Calculated properties

AgCu2Ti2 in R3m / EAM (force field) / C44 32.09 GPa / polycrystalline Poisson's ratio ν (Hill average) 0.355 / longitudinal sound velocity vl (polycrystalline) 4.534 km s⁻¹ / vt (polycrystal) 2.149 km s⁻¹ / θD from the mean sound velocity 287.8 K
HfNbGe2Si2 in C2, monoclinic / WC / DOS near EF (about ±0.2 eV) 0.288 states/eV per atom
ZrWSiN in R3m, rhombohedral, on the lattice of ZrTaSiN / r2SCAN meta-GGA / calculated energy gap 0.00 eV
SnGe3O8 in Cmmm, orthorhombic, -4.5% uniaxial strain along [001], other dimensions held / DFT (PBEsol) / direction-averaged hole mass mh (harmonic mean) 1.377 m₀
IrNiGe2 in P2_1/m, monoclinic / PET-OMat-S (machine-learned potential) / bulk modulus 146 GPa
CsVBr3 in P6_3/mmc, hexagonal, no spin / DFT (PBEsol) / lattice parameter a 7.797 Å / length of lattice vector c 5.418 Å / density 4.932 g/cc / mean NN distance 2.767 Å [measured: CsVBr3 (CsNiCl3 type, P63/mmc): a = 7.56, c = 6.32 Å]
GeSi2 in Cm, monoclinic, at 2 GPa / AM05 (remark: doubtful) / CBM effective mass 0.29 m₀
Ga3PAs2 in P3m1, trigonal, +1.5% biaxial strain in the (0001) plane / GFN1-xTB (tight binding) / cell volume per atom 24.0 Å³ per atom
CuZr in Pm-3m, cubic, -1% biaxial strain in the (111) plane / LDA+SOC / calculated energy gap 0.00 eV
CsMoF3 in Pm-3m, cubic / DFT (PBE) (remark: doubtful) / DOS near EF (about ±0.4 eV) 0.900 states/eV per atom
ZrSn3S8, sheet, +0.75% uniaxial strain in its plane, at right angles to a shortest lattice vector / r2SCAN meta-GGA / conduction band minimum below the vacuum level 5.92 eV
KLiTa2O6 in R32 / DFT (PBEsol) / density 7.043 g/cc / mean NN distance 2.067 Å / lattice parameter a 5.480 Å / average distance from the Ta site to its 6 nearest neighbors 1.980 Å
Si2GeN4 in P21/m, +2% uniaxial strain along [010], other dimensions held / PBE+D3(BJ) / calculated lowest direct band-gap energy E_dir 3.668 eV
InAlPBi in R3m, rhombohedral / PET-MAD-S 1.6 (machine-learned potential) / E_form -0.13 eV per atom
Ga6N5P in P-6m2 / HSE06@PBE / calculated lowest direct band-gap energy E_dir 0.983 eV
cubic perovskite barium titanate / HSE06 hybrid DFT / calculated energy gap 3.13 eV [measured: band gap 3.41 eV (thermal gap from high-temperature equilibrium conductivity (above 600 C), conductivity minimum vs PO2)]